Computed values

At the rev-vdW-DF2 level, PtCl2 adsorbed on Si-terminated PtSi(011) (axes b < a < c) shows a shortest bond from adsorbate Pt to surface Si of 2.23 Å, a shortest bond from adsorbate Pt to surface Pt of 2.85 Å, a shortest bond from adsorbate Cl to surface Si of 2.16 Å and a longest Pt-Cl bond length within the adsorbate of 2.79 Å.